monoclinic HfO2 in P21/c, La on Hf's site next to Ta on Hf's site, charge -1, spin 1/2, about C1 symmetry, nucleus: La with 7 O at 2.25 to 2.45 Å, part of the defect, 3.35 Å from the atom with the most spin | r2SCAN on HSE06 geometries | local spin population from Voronoi analysis 0.003 electrons